Within HSE12s, the tetragonal CsTcO4(100) surface (thickness t = 9.0 Å) is found to have an electron affinity of 3.90 eV.

Within r²SCAN+SOC, a Cu-for-Pb substitution (CuPb) (site 3 of 3) in Pb3Sn2S4Se (#5) (1 of 15 replaced) (remark: doubtful: it includes the strain energy of another functional's geometry) is found to have a substitution energy of 0.98 eV.

the TaNiP(010) surface (#62) (thickness t = 7.1 Å) was studied in DFT (r2SCAN), where its surface energy equals 2.30 J/m2.

Within hybrid DFT (HSE06), PbSi5Ge6 (#156) is found to have a density of states within about 0.4 eV of the Fermi level of 0.126 states/eV per atom.

K2SrSnBr6 (R3) was studied in PBEsol+D3(BJ) (remark: doubtful: it includes the strain energy of another functional's geometry), where its formation energy equals -1.90 eV/atom.

Within TASK, a sheet of SnPtS2Se2 (#8) (number of layers: 2) is found to have a calculated band gap of 0.95 eV.

A Sr-for-La substitution (SrLa) in Ca3LaPd4 (#123) (1 of 4 replaced) was studied in r²SCAN+SOC, where its density of states within about 0.4 eV of the Fermi level equals 0.328 states/eV per atom.

Within r²SCAN+rVV10, the Zr2NbCN2(110) surface (#139) (thickness t = 9.0 Å) is found to have a surface energy of 1.91 J/m2.

AlPSiS (P3m1) was studied in r²SCAN+D3(BJ)-ATM, where its hole mass (harmonic mean over directions) equals 0.577 m_e.

A (010) film of NiAgSe3 (film thickness ~12 Å, plane indexed on the ordered lattice, Te replacing the outermost Se atoms) was studied in DFT (r2SCAN), where its work function equals 4.95 eV.

Rb3ErP2O8 (#164) was studied in SevenNet-0 (machine-learned potential), where its formation energy equals -2.62 eV/atom.

Within hybrid DFT (HSE06), a Nb-for-Ge substitution (NbGe) in kesterite Cu2ZnGeS4 (1 of 4 replaced) is found to have a calculated gap between filled and empty levels of 0.821 eV, a net spin moment of the cell of 1 μB and a largest spin moment on one atom of 0.740 μB.